Calculated properties

Formula & System & Functional & Remark & Result \\
\hline
CdI$_2$-type ZnI$_2$ antiparallel bilayer on the sliding pathway from AbC AcB to AbC BaC & bottom-up stacking notation, uppercase anions & rev-vdW-DF2 & not checked against measurements; sensitive to the choice of valence shells & interlayer BE 14.03 meV/Å^2; sliding energy barrier 15.51 meV per unit cell; areal sliding energy barrier 1.097 meV/Å^2; ideal interlayer shear strength 238 MPa \\
PtSSe-on-SnS$_2$ bilayer, with the PtSSe layer ordered S-Pt-Se upward, going from AbC AcB to AbC BaC stacking by sliding & stacking listed bottom to top, anions in uppercase, layers strained to a common in-plane lattice constant & optB86b-vdW & not checked against measurements; sensitive to the choice of valence shells & interlayer binding energy per area in AbC BaC stacking 21.59 meV/Å^2; activation energy for interlayer sliding from AbC BaC stacking 21.77 meV per unit cell; sliding barrier per area out of AbC BaC stacking 1.891 meV/Å^2; activation energy for interlayer sliding from AbC AcB stacking 16.70 meV per unit cell; maximum interlayer shear stress for sliding out of AbC BaC stacking 469 MPa \\
bilayer of H-WSTe (S-W-Te from the bottom) on H-WSTe (Te-W-S from the bottom) sliding from AbA BcB to AbA CaC stacking & bottom-up stacking notation, uppercase anions & optB86b-vdW & not checked against measurements; sensitive to the choice of valence shells & interlayer BE 25.26 meV/Å^2; sliding energy barrier 17.84 meV per unit cell; areal sliding energy barrier 1.843 meV/Å^2; ideal interlayer shear strength 483 MPa \\
a 4-layer stack of MoS2 in AbA BcB CbC AcA stacking & sites lettered from the bottom, anions in capitals & rev-vdW-DF2 & not checked against measurements; this method probably binds layers somewhat too strongly & interlayer binding energy per unit area per interface 22.70 meV/Å^2 \\
monolayer H-WTe$_2$ on a monolayer of polar CuInP$_2$S$_6$ & √3×√3 on 1×1 cells, rotated by 30°, the polar layer strained to fit, the polar layer's dipole away from H-WTe2, which lies on its side without the Cu & optB86b-vdW & not checked against measurements; sensitive to the choice of valence shells & interlayer BE 22.62 meV/Å^2; interlayer distance between facing atomic planes 3.290 angstrom \\
van der Waals heterostructure of monolayer PtSe$_2$ on polar monolayer Al$_2$Se$_3$ (α-In$_2$Se$_3$ structure) & (1×1) on (1×1), polar sheet strained to be commensurate, its out-of-plane polarisation away from the PtSe$_2$ stacked on its six-fold coordinated side & optB86b-vdW & not checked against measurements; sensitive to the choice of valence shells & interlayer BE 21.37 meV/Å^2; interlayer distance between facing atomic planes 3.040 angstrom \\
few-layer H-MoTe$_2$ (3 layers, AbA CaC AbA stacking order) & bottom-up stacking notation, uppercase anions & rev-vdW-DF2 & not checked against measurements; sensitive to the choice of valence shells & interlayer binding energy per unit area per interface 22.70 meV/Å^2 \\
1L SnS$_2$ sliding on 1L ZrS$_2$ in parallel orientation from AbC-AbC to AbC-BcA stacking & stacking listed bottom to top, anions in uppercase, layers strained to a common in-plane lattice constant & optB86b-vdW & not checked against measurements; this method probably binds layers somewhat too strongly & interlayer binding energy per unit area in AbC AbC stacking 21.16 meV/Å^2; sliding barrier starting from the AbC AbC stacking configuration 24.75 meV per unit cell; interlayer sliding barrier per area (AbC AbC start) 2.131 meV/Å^2; sliding energy barrier from AbC BcA stacking 6.49 meV per unit cell \\